Calculations on Pt2Ge [Pnma] with PBEsol (remark: doubtful) yield a formation energy of -0.36 eV per atom.
Calculations on Li2TaNbO6 [P4/m] with PBEsol yield a formation energy of -2.64 eV per atom.
Measurements on Ta3Si (P42/n) find a formation enthalpy of -37 kcal/mol (298 K). With MACE-MPA-0 (machine-learned potential), we obtain for A15 Ta3Si [Pm-3n] a formation energy of -0.35 eV per atom.
With AM05, we obtain for ordered HgS0.25Se0.75 [P3m1] a formation energy of -0.33 eV per atom.